DFT results

- amorphous In-Ga oxide (In:Ga = 2:1), In atom (with a share of the trapped electrons; neighbours O at 2.20, 2.22, 2.27, 2.30 and 2.44 Å; nearest metal Ga at 2.93 Å; 2.07 Å from the defect) at an O vacancy (charge 0; the missing O was bonded to 1 In and 2 Ga; nearest metals Ga at 1.5 Å, In at 2.1 Å, Ga at 2.1 Å, In at 3.0 Å and In at 3.5 Å): LAK on r2SCAN geometries (remark: such values missed their lab check, which had only other elements; a learned potential made the glass) ¹¹⁵In quadrupole coupling C_Q (eQV_zz/h) 161 MHz, asymmetry parameter of the nuclear quadrupole interaction 0.61
- a-InZnO (In:Zn = 2:1), In atom (bonded to 5 O; to 6 O without the defect; 2.56 Å from the defect) at an O vacancy (charge 0; the missing O was bonded to 4 In; nearest metals In at 2.0 Å, In at 2.0 Å, In at 2.5 Å, In at 2.6 Å and In at 3.3 Å): LAK on r2SCAN geometries (remark: such values missed their lab check, which had only other elements; a learned potential made the glass; it may ionize in a larger cell; includes a lasting rearrangement of the glass) ¹¹⁵In quadrupole coupling C_Q (eQV_zz/h) -147 MHz
- amorphous In-Ga-Zn oxide (In:Ga:Zn = 2:3:1), In atom (bonded to 5 O; to 6 O without the defect; 2.78 Å from the defect) at an O vacancy holding one H (charge -1; as H on metal; the missing O was bonded to 1 In, 2 Ga and 1 Zn; nearest metals Ga at 1.6 Å, Ga at 1.8 Å, Zn at 2.5 Å, In at 2.8 Å and Ga at 3.3 Å): r²SCAN (remark: such values missed their lab check, which had only other elements; a learned potential made the glass; metals trap two of the electrons, and in HSE06 such forms are almost never as stable as charge +1; the sign means little, as η is near 1) ¹¹⁵In quadrupole coupling C_Q (eQV_zz/h) 285 MHz, asymmetry parameter of the nuclear quadrupole interaction 0.92
- amorphous In-Zn oxide (In:Zn = 5:1), In atom (bonded to 5 O; to 6 O without the defect; 2.66 Å from the defect) at an O vacancy (charge +2; the missing O was bonded to 4 In; nearest metals In at 2.3 Å, In at 2.7 Å, In at 2.7 Å, In at 2.9 Å and In at 3.5 Å): LAK on r2SCAN geometries (remark: such values missed their lab check, which had only other elements; a learned potential made the glass; includes a lasting rearrangement of the glass) ¹¹⁵In quadrupole coupling C_Q (eQV_zz/h) 223 MHz
- amorphous 10:1:1 indium-gallium-zinc oxide, In atom (bonded to 5 O; 3.35 Å from the defect) at interstitial H (charge -1; as a hydroxyl; nearest metals Zn at 2.5 Å, In at 2.6 Å, In at 2.8 Å, In at 2.9 Å and In at 3.3 Å): LAK on r2SCAN geometries (remark: such values missed their lab check, which had only other elements; a learned potential made the glass; it may ionize in a larger cell; metals trap two of the electrons, and in HSE06 such forms are almost never as stable as charge +1) ¹¹⁵In quadrupole coupling C_Q (eQV_zz/h) 264 MHz
- amorphous form of In₂O₃, In atom (bonded to 4 O and 1 H; to 5 O without the defect; 2.13 Å from the defect) at two interstitial H from a split H2 (charge 0; as one H on metal and a hydroxyl; the metals nearest to either H are In at 1.9 Å, In at 2.1 Å, In at 2.6 Å, In at 2.6 Å and In at 3.1 Å): LAK on r2SCAN geometries (remark: such values missed their lab check, which had only other elements; a learned potential made the glass; includes a lasting rearrangement of the glass; the sign means little, as η is near 1) ¹¹⁵In quadrupole coupling C_Q (eQV_zz/h) 264 MHz
- a-InGaO (In:Ga = 3:1), In atom (with a share of the trapped electrons; neighbours O at 2.06, 2.09, 2.11 and 2.25 Å; nearest metal In at 2.85 Å; 6.52 Å from the defect) at interstitial H (charge -1; as a hydroxyl; nearest metals In at 2.5 Å, In at 2.5 Å, In at 2.6 Å, In at 2.8 Å and In at 3.2 Å): LAK on r2SCAN geometries (remark: such values missed their lab check, which had only other elements; a learned potential made the glass; metals trap two of the electrons, and in HSE06 such forms are almost never as stable as charge +1; includes a lasting rearrangement of the glass) ¹¹⁵In quadrupole coupling C_Q (eQV_zz/h) -244 MHz, asymmetry parameter of the nuclear quadrupole interaction 0.56
- amorphous 3:2:1 indium-gallium-zinc oxide, In atom (bonded to 6 O; to 5 O without the defect; 2.59 Å from the defect) at interstitial H (charge -1; as a hydroxyl; nearest metals In at 2.5 Å, In at 2.6 Å, Ga at 2.6 Å, In at 2.6 Å and In at 2.8 Å): LAK on r2SCAN geometries (remark: such values missed their lab check, which had only other elements; a learned potential made the glass; it may ionize in a larger cell; metals trap two of the electrons, and in HSE06 such forms are almost never as stable as charge +1) ¹¹⁵In quadrupole coupling C_Q (eQV_zz/h) 215 MHz
- amorphous In-Ga-Zn oxide (In:Ga:Zn = 4:1:1), In atom (with a share of the trapped electrons; neighbours O at 2.13, 2.21, 2.28 and 2.31 Å; nearest metal Ga at 2.60 Å; 1.92 Å from the defect) at an O vacancy with one H 3.2 Å away (charge -1; as H on metal; the missing O was bonded to 2 In, 1 Ga and 1 Zn; the metals nearest to the vacant site are Ga at 1.5 Å, In at 1.9 Å, In at 2.1 Å, Ga at 3.7 Å and In at 3.8 Å): LAK on r2SCAN geometries (remark: such values missed their lab check, which had only other elements; a learned potential made the glass; it may ionize in a larger cell; metals trap two of the electrons, and in HSE06 such forms are almost never as stable as charge +1; includes a lasting rearrangement of the glass; the sign means little, as η is near 1) ¹¹⁵In quadrupole coupling C_Q (eQV_zz/h) -265 MHz, asymmetry parameter of the nuclear quadrupole interaction 0.99
- a-InZnO (In:Zn = 1:1), In atom (bonded to 5 O; to 6 O without the defect; 2.39 Å from the defect) at an O vacancy (charge 0; the missing O was bonded to 4 In; nearest metals In at 1.4 Å, In at 2.0 Å, In at 2.4 Å, In at 2.5 Å and Zn at 3.3 Å): HSE06 on r2SCAN geometries (remark: such values missed their lab check, which had only other elements; a learned potential made the glass) ¹¹⁵In quadrupole coupling C_Q (eQV_zz/h) -250 MHz
- amorphous 3:1:1 indium-gallium-zinc oxide, In atom (bonded to 5 O and 1 H; to 6 O without the defect; 1.85 Å from the defect) at an O vacancy with one H 4.0 Å away (charge -1; as H on metal; the missing O was bonded to 2 In and 2 Zn; the metals nearest to the vacant site are Ga at 1.6 Å, In at 1.6 Å, Zn at 2.1 Å, Ga at 3.2 Å and Zn at 3.4 Å): HSE06 on r2SCAN geometries (remark: such values missed their lab check, which had only other elements; a learned potential made the glass; it may ionize in a larger cell; metals trap two of the electrons, and in HSE06 such forms are almost never as stable as charge +1) ¹¹⁵In quadrupole coupling C_Q (eQV_zz/h) -142 MHz
- amorphous In-Ga-Zn oxide (In:Ga:Zn = 2:1:2), In atom (bonded to 6 O; 3.17 Å from the defect) at an O vacancy holding two H (charge +2; as one H on metal and a hydroxyl; the missing O was bonded to 2 In and 1 Zn; nearest metals In at 1.8 Å, Zn at 2.5 Å, Zn at 2.7 Å, In at 2.8 Å and Zn at 3.2 Å): LAK on r2SCAN geometries (remark: such values missed their lab check, which had only other elements; a learned potential made the glass; the structure isn't a minimum in HSE06; includes a lasting rearrangement of the glass) ¹¹⁵In quadrupole coupling C_Q (eQV_zz/h) -259 MHz